Simulation summary

We ran r2SCAN on an O atom (neighbours Ga at 1.80 Å (which has 3 O), Ga at 1.86 Å (4 O), Zn at 2.01 Å (4 O); 2.18 Å from the defect) at an O vacancy (charge +2; the missing O was bonded to 1 In, 1 Ga and 1 Zn; nearest metals Zn at 1.9 Å, In at 2.2 Å, Ga at 2.5 Å, Ga at 3.2 Å and Ga at 3.3 Å) in low-density a-InGaZnO4 model with ρ = 4.75 g·cm⁻³ (remark: not checked against measurements; a learned potential made the glass; without the cell's charged background, about 0.2 eV higher per unit of positive charge; with the core hole its sign may differ) and found that its initial-state O 1s core-level binding energy shift relative to the O average in the defect-free film is 0.87 eV and its ΔEB(O 1s, initial state) with respect to the same site in the defect-free cell is 1.22 eV. When Va_{Si} in quartz (SiO2) (space group P3221) (charge -4, atom: Si with 4 O at 1.54 to 1.67 Å, 3.0 Å from the defect) is calculated with r2SCAN, the ground-state Bader charge of Si is 3.17 e and the change in Si Bader charge relative to the perfect crystal is -0.06 e.